[r²SCAN] hexagonal Bi3(TeO6)(BO3) (space group P63, no. 173): bulk modulus = 70 GPa
[r2SCAN+U+rVV10] tetragonal Tl2ZnMnBr6 (space group I4, no. 79): magnetic moment = 0.00 μ_B/atom
[r²SCAN] tetragonal Mg3AuZn2 (space group P4/mmm, no. 123): wavelength at the reflectance minimum = 410 nm, R_min at the reflectivity dip = 79 %
[r²SCAN] rhombohedral NaSr3IrO6 (space group R-3c, no. 167): 11 component of the elastic stiffness tensor in Voigt notation = 178 GPa, 12 component of the elastic stiffness tensor in Voigt notation = 78.5 GPa, 13 component of the elastic stiffness tensor in Voigt notation = 60.0 GPa, 33 component of the elastic stiffness tensor in Voigt notation = 188 GPa, 44 component of the elastic stiffness tensor in Voigt notation = 60.6 GPa, 14 component of the elastic stiffness tensor in Voigt notation = 1.6 GPa
[r²SCAN] tetragonal Ni3Pt2Au (space group P4/mmm, no. 123): imaginary part of the interband dielectric function at 0.5 eV = 109, imaginary part of the interband dielectric function at 0.75 eV = 57, imaginary part of the interband dielectric function at 1 eV = 41, imaginary part of the interband dielectric function at 1.25 eV = 35, imaginary part of the interband dielectric function at 1.5 eV = 29, imaginary part of the interband dielectric function at 2 eV = 18
[r²SCAN] rhombohedral ThSc2 (space group R-3m, no. 166): reflectivity (450 nm) = 69 %, reflectivity (550 nm) = 69 %, reflectivity (633 nm) = 64 %, reflectivity (650 nm) = 63 %
[r2SCAN+rVV10] triclinic C15H11Cl2NO4 (space group P-1, no. 2): volume = 10.7 Å³ per atom
[HSE] rhombohedral LiSr3Be3(BO3)3F4 (space group R3m, no. 160): theoretical VBM–CBM gap = 6.79 eV
[r2SCAN+rVV10] SnBi (space group P4/nmm): hyperbolic bandwidth = 0.00 eV, average interband contribution to Im(ε) in the 800–2500 nm range = 29
[r²SCAN] triclinic Na2AgPdF6 (space group P1, no. 1): spontaneous magnetization = 0.082 T
[r²SCAN] triclinic Ni8IrPt2 (space group P-1, no. 2): 3d-projected local density of states at the Fermi level per eV per nickel atom = 1.05, 5d-projected local density of states at the Fermi level per eV per iridium atom = 0.69, 5d-projected local density of states at the Fermi level per eV per platinum atom = 0.51
[r²SCAN] cubic ScCo4Zn (space group F-43m, no. 216): spontaneous magnetization = 0.89 T, P(E_F) = -55 %
[HSE] AgPuMo2O8 (space group I-4): theoretical smallest direct gap = 2.32 eV
[r²SCAN] Cm2ReO5 (space group I4/m): ΔE_f = -2.89 eV per atom
[r2SCAN+rVV10] monoclinic La6P5 (space group C2/m, no. 12): magnetic moment = 0.10 μ_B/atom
[r²SCAN] MnRhSb (space group F-43m): lightness in the CIE L*a*b* color space = 68, a* coordinate in CIELAB color space = 0.00, yellowness (b*) = -8, chroma (C*_ab) = 8
[r²SCAN] rhombohedral Sr3Pd8Ag (space group R3m, no. 160): number of 4d electrons per palladium atom in filled states = 9.5, mean energy of the filled palladium 4d states measured from the Fermi level = -2.50 eV, number of 4d electrons per silver atom in filled states = 9.9, mean energy of the filled silver 4d states measured from the Fermi level = -4.35 eV
[r2SCAN+U shifted to the HSE06 gap] rhombohedral MnTiO3 (manganese titanate) (space group R-3c, no. 167): direct absorption edge (α = 1 μm⁻¹) = 3.31 eV, theoretical absorption onset energy minus bandgap = 0.09 eV, direct absorption edge (α = 10 μm⁻¹) = 3.52 eV, direct absorption coefficient at 589 nm = 0.00 per μm, ideal PCE at 0.5 μm absorber thickness (direct transitions only) = 2.2 %
[r2SCAN+rVV10] monoclinic Y2ScZrSb4 (space group P2/m, no. 10): maximum ρλ over the transport axes = 26.9 ×10⁻¹⁶ Ω m²
[r2SCAN+U] rhombohedral YMoF6 (space group R-3, no. 148): average Bader charge of Y = 2.43 e, average Bader charge of Mo = 2.23 e, average Bader charge of F = -0.78 e
[r²SCAN] hexagonal YPdAs (space group P63/mmc, no. 194): real permittivity ε′ at 633 nm = 7.9, imaginary dielectric function ε_2(633 nm) = 19
[r²SCAN] YCoAl4 (space group Pmma): theoretical VBM–CBM gap = 0.00 eV
[r2SCAN+SOC] monoclinic BaZnB2O5 (space group C2, no. 5): valence-band spin-splitting energy = 14 meV, spin-orbit-induced spin splitting in the conduction band = 0.00 meV
[r2SCAN+rVV10] monoclinic LiSbAt4 (space group C2/m, no. 12): m_e* along b = 0.12 m_e, electron effective mass m_e* at 6° from a = 0.25 m_e, effective mass of electrons at an angle of 6° to the normal of the ab plane = 0.56 m_e
[r2SCAN shifted to the HSE06 gap] orthorhombic SbP2O7 (space group Pna21, no. 33): refractive index n along [100] at λ = 589 nm = 1.75, refractive index along the b axis at 589 nm = 1.72, index of refraction along c at a wavelength of 589 nm = 1.75
[r²SCAN] tetragonal YPt2GaSi (space group P4/nmm, no. 129): number of 4p electrons per gallium atom in filled states = 2.3, mean energy of the filled gallium 4p states measured from the Fermi level = -3.56 eV, number of 3p electrons per silicon atom in filled states = 2.9, mean energy of the filled silicon 3p states measured from the Fermi level = -4.44 eV
[r²SCAN] CaAg2Au4Al (space group R-3m): ΔE_f = -0.35 eV per atom
[r2SCAN+rVV10] tetragonal Ca2FeCoB2 (space group P-4m2, no. 115): 11 component of the elastic stiffness tensor in Voigt notation = 177 GPa, 12 component of the elastic stiffness tensor in Voigt notation = 23.3 GPa, 13 component of the elastic stiffness tensor in Voigt notation = 16.9 GPa, 33 component of the elastic stiffness tensor in Voigt notation = 71.0 GPa, 44 component of the elastic stiffness tensor in Voigt notation = 16.6 GPa, 66 component of the elastic stiffness tensor in Voigt notation = 59.6 GPa
[r²SCAN] monoclinic Ce3Pa2PuN6 (space group C2/m, no. 12): number of 2p electrons per nitrogen atom in filled states = 3.8, mean energy of the filled nitrogen 2p states measured from the Fermi level = -3.53 eV
[r²SCAN] monoclinic RaPa(PO4)2 (space group C2/c, no. 15): volume = 13.8 Å³ per atom
[r²SCAN] hexagonal Pr5Sn3 (space group P63/mcm, no. 193) (remark: metallic, and in good metals electrons carry most of the heat): B/G = 1.63, longitudinal wave velocity = 3.81 km/s, transverse sound velocity = 2.21 km/s, Debye-averaged speed of sound = 2.46 km/s, characteristic Debye temperature Θ = 228 K, minimum phonon thermal conductivity = 0.45 W/(m K)
[r2SCAN+U] rhombohedral Mg2TaMoO6 (space group R3, no. 146): bulk modulus = 183 GPa